DFT results

DFT-LDA run on rhombohedral FeInF₆ (space group R3̄) (remark: not the ground state) finished: net magnetic moment = 0.62 μB/atom
DFT-LDA run on tetragonal MgMnCo₂ (space group P4/mmm), under biaxial strain of -1.5% in the (001) plane finished: net magnetic moment = 0.84 μB/atom
DFT (PBEsol) run on tetragonal BaCrNiAs₂ (space group I4̄m2), under biaxial strain of +2.4% in the (100) plane finished: net magnetic moment = 0.39 μB/atom
HSE06 hybrid DFT run on hexagonal VFeSb (space group P6₃/mmc) (remark: doubtful) finished: net magnetic moment = 1.20 μB/atom
MGGAC run on rhombohedral La₆IrO₁₂ (space group R3̄), +2.4% uniaxial deformation along [0001] finished: net magnetic moment = 0.05 μB/atom
PBEsol+SOC run on tetragonal CaCoMnGe₂ (space group I4̄m2), under biaxial strain of +1.5% in the (001) plane finished: net magnetic moment = 0.44 μB/atom
WC run on orthorhombic MnPd₂PtO₆ (space group Cmmm), under biaxial strain of +0.75% in the (001) plane finished: net magnetic moment = 0.42 μB/atom
DFT (PBEsol) run on rhombohedral VPbO₂ (space group R3̄m), +2% uniaxial deformation along [112̄0] finished: net magnetic moment = 0.45 μB/atom
HLE16 run on monoclinic Ag₂MnSiS₃Se (space group Cm) finished: net magnetic moment = 0.62 μB/atom
HISS run on cubic MnAu₂Ga (space group Fm3̄m) finished: net magnetic moment = 1.14 μB/atom
r2SCAN meta-GGA run on trigonal VSi₅C₆ (space group P3m1) finished: net magnetic moment = 0.08 μB/atom
r2SCAN+rVV10 run on CuF (space group I4/mmm) finished: net magnetic moment = 0.04 μB/atom
LDA (VWN) run on tetragonal FeAgNi (space group I4mm), keeping the FeRhNi lattice finished: net magnetic moment = 1.01 μB/atom
DFT (PBEsol) run on cubic CrPb₄ (space group Im3̄m) (remark: not the ground state) finished: net magnetic moment = 0.66 μB/atom
HISS run on rhombohedral HgMn₄S₂Te₃ (space group R3m), keeping the HgZn₄S₂Te₃ lattice finished: net magnetic moment = 2.00 μB/atom
r2SCAN+rVV10 run on hexagonal CrSnO₂ (space group P6₃/mmc), under biaxial strain of +0.75% in the (112̄0) plane finished: net magnetic moment = 0.74 μB/atom
DFT (PBEsol) run on Nb2MoCo (space group P4/mmm), +1.2% uniaxial strain along [001] finished: net magnetic moment = 0.18 μB/atom
BLYP run on monoclinic Ni₃PdAg (space group C2/c) finished: net magnetic moment = 0.37 μB/atom
DFT (PBEsol) run on orthorhombic Mn₂N (space group Pnnm) finished: net magnetic moment = 1.16 μB/atom
r2SCAN meta-GGA run on Gd3GaC (space group Pm-3m) finished: net magnetic moment = 4.25 μB/atom
r2SCAN meta-GGA run on tetragonal Y₆Co₄NiPd (space group I4/mmm) finished: net magnetic moment = 0.19 μB/atom
DFT (PBEsol) run on trigonal LiSrCuF₆ (space group P312) finished: net magnetic moment = 0.22 μB/atom
TASK run on FeCo4Mn (space group P3m1) finished: net magnetic moment = 2.31 μB/atom
DFT-LDA run on trigonal IrNiCu (space group P3m1) finished: net magnetic moment = 0.09 μB/atom